First-principles data

Within r2SCAN, SnHfO4 (space group P2_1/c, No. 14) is found to have an energy of formation of -2.8 eV per atom.

Within r²SCAN+rVV10, BiPtK (space group P-6m2, No. 187) is found to have an energy of formation of -0.2 eV per atom.

Within r2SCAN, Zr3BeB5 (space group P2/m) is found to have an energy of formation of -0.9 eV per atom.

Within r²SCAN+rVV10, ZrSrTe3 (space group Pnma, No. 62) is found to have an energy of formation of -1.4 eV per atom.

Within r2SCAN, MgLa2C4 (space group P4/mbm, No. 127) is found to have an energy of formation of -0.2 eV per atom.

AgNaAs2 (space group Pna2_1, No. 33) was studied in HSE06, where its energy of formation equals -0.2 eV per atom.

Within r2SCAN, Re6Sr4O19 (space group Pn-3, No. 201) is found to have an energy of formation of -2.2 eV per atom.

Within r2SCAN, CaLiAsO4 (space group P31c, No. 159) is found to have an energy of formation of -2.3 eV per atom.

CdHgBaSb2 (space group Pnma, No. 62) was studied in HSE06+D3, where its energy of formation equals -0.6 eV per atom.

Within r2SCAN, Pd2Li (space group R-3m, No. 166) is found to have an energy of formation of -0.3 eV per atom.

CaSb2O4 (space group C2/m, No. 12) was studied in HSEsol, where its energy of formation equals -1.9 eV per atom.

BiPdW7Ti (space group P4/nmm, No. 129) was studied in r2SCAN, where its energy of formation equals -0.1 eV per atom.